r²SCAN+D3(BJ) predicts that a sheet of SnPt2S6 (space group C2/m) (2 layers) has an average nearest-neighbor distance of 2.404 angstrom, an out-of-plane distance between the outermost atoms of 8.528 angstrom and a mean interlayer distance of 5.677 angstrom.
PBE+D4 gives a neutral Al vacancy (4-fold site) in BaAl4 (space group I4/mmm) (25-atom cell, Ba-rich) (remark: doubtful: it includes the strain energy of another functional's geometry) a formation enthalpy of 1.05 eV.